Simulation summary

the Y<sub>6</sub>Pt<sub>2</sub>C(10-2) surface (space group P2<sub>1</sub>/c, No. 14) was studied in r2SCAN, where its surface energy γ equals 1.1 J m⁻².
the Mg<sub>3</sub>Zr<sub>2</sub>O<sub>7</sub>(001) surface (space group Cmcm, No. 63) was studied in r2SCAN, where its surface energy γ equals 1.0 J m⁻².
the Cr<sub>8</sub>Rh(100) surface (space group I4/mmm, No. 139) was studied in r2SCAN, where its surface energy γ equals 2.3 J m⁻².
Within r2SCAN, the Ga<sub>4</sub>GeSb<sub>2</sub>Te(102) surface (space group I-42m, No. 121) is found to have a surface energy γ of 0.6 J m⁻².
Within r²SCAN+rVV10, the (010) surface of Sc4SiTe3 (space group P2/c) is found to have a surface energy γ of 0.8 J m⁻².
the RbHf<sub>2</sub>Se<sub>6</sub>(011) surface (space group Immm, No. 71) was studied in r²SCAN+rVV10, where its surface energy γ equals 0.3 J m⁻².
Within r²SCAN+rVV10, the Cs<sub>2</sub>GeSe<sub>3</sub>(110) surface (space group C2/m, No. 12) (remark: perhaps lowered by a distortion) is found to have a surface energy γ of 0.2 J m⁻².
Within r²SCAN+rVV10, the Er<sub>2</sub>ZnGe<sub>4</sub>(001) surface (space group Amm2, No. 38) is found to have a surface energy γ of 1.2 J m⁻².
Within r2SCAN, the ordered HgSe<sub>0.75</sub>S<sub>0.25</sub>(001) surface (space group P-4m2, No. 115) is found to have a surface energy γ of 0.1 J m⁻².
the Fe<sub>13</sub>Ga<sub>3</sub>(210) surface (space group Pm-3m, No. 221) was studied in r2SCAN, where its surface energy γ equals 2.2 J m⁻².
Within r2SCAN, the BaCdGa<sub>4</sub>O<sub>8</sub>(310) surface (space group Imm2, No. 44) is found to have a surface energy γ of 1.2 J m⁻².
The (110) surface of Nb2Ru6B (space group Fm-3m) was studied in r2SCAN, where its surface energy γ equals 2.9 J m⁻².